Calculated properties

r²SCAN run on In-Ga-O in the amorphous phase (In:Ga at. ratio 1:1), O atom (bonded to 1 In and 2 Ga; 3.96 Å from the defect) at an O vacancy holding one H (charge -1; as H on metal; the missing O was bonded to 4 In; nearest metals In at 2.1 Å, In at 2.3 Å, In at 2.3 Å, In at 2.6 Å and Ga at 3.1 Å) (remark: such values missed their lab check; a learned potential made the glass; it may ionize in a larger cell; metals trap two of the electrons, and in HSE06 such forms are almost never as stable as charge +1) finished: C_Q(¹⁷O) = 6.11 MHz, asymmetry parameter of the nuclear quadrupole interaction = 0.58
PBE0-D3(BJ)//ωB97X-D3(BJ) run on gas-phase dissociative electron attachment e⁻ + WCl5(NHMe2) → WCl5⁻ + HNMe2 (remark: not checked against measurements) finished: thermodynamic threshold (T = 0 K) = -1.98 eV
transition-state theory on ωB97M-V//PBE0-D3(BJ) run on gas-phase reaction In(OMe)3 + NH3 → In(NH2)(OMe)2 + MeOH (remark: not checked against measurements; the saddle lies below the separated products; the reactants first form a complex; the barrier from the reactants' complex may be much higher) finished: log10 of the rate per molecule in s⁻¹ at a co-reactant partial pressure of 100 Pa and 300 °C = 6.3, log10 of the rate per molecule in s⁻¹ at a co-reactant partial pressure of 100 Pa and 400 °C = 5.7
HSE06 run on GaAs, interstitial nitrogen (N_{i}), charge 0, spin 1/2, about C2v symmetry, nucleus: N with 1 As at 1.78 Å and 2 Ga at 1.91 to 1.92 Å, part of the defect, 1.78 Å from the atom with the most spin finished: atomic p spin population ρp (PAW sphere) = 0.044 electrons
PBEsol + Landauer transport run on Σ19 (532)[-111] symmetric tilt grain boundary in rock-salt TiN (remark: the same calculation in r2SCAN missed its lab check on pure metals' clean boundaries) finished: resistance-area product = 1.27 fΩ m², mean electron reflection probability = 61.9 %, area-normalised Landauer conductance, G/A = 0.4883 ×10¹⁵ S/m²
PBEsol + defect scattering theory run on W (space group No. 229), interstitial boron (B_{i}) (remark: spin-orbit coupling would change it) finished: specific residual resistivity (dilute limit) = 6.25 μΩ cm per at.%
optB88-vdW//rev-vdW-DF2 run on RuO3(OH)_ads → RuO3_ads + OH_ads step on the Ru/Si-terminated surface of CsCl-type RuSi(110) (remark: the same calculation in rev-vdW-DF2 missed its lab check; the surface itself rearranges; only an estimate, as no saddle converged; a reactant or product has no intact minimum) finished: Ea from the adsorbed reactant = 0.70 eV
r2SCAN ΔSCF on r2SCAN+rVV10 geometries run on hydroxylated monoclinic HfO2(-111) surface (2.3 terminal OH/nm², 2.3 bridging OH/nm²), O atom (in C9H21O3Ti; bonded to C and Ti, and to Hf of the surface; one of 2 alike) of the adsorbed product of the step O-H* + Ti(OiPr)4 → O-Ti(OiPr)3* + iPrOH, surface coverage 0.76 nm⁻² (remark: not checked against measurements; the product may have lower forms) finished: core-level O 1s binding-energy shift (relative to O bonded to C and Ti in gaseous Ti(OiPr)4) = -0.07 eV, initial-state part of the O 1s shift (relative to O bonded to C and Ti in gaseous Ti(OiPr)4) = 0.94 eV, final-state (screening) part of the O 1s shift (relative to O bonded to C and Ti in gaseous Ti(OiPr)4) = -1.01 eV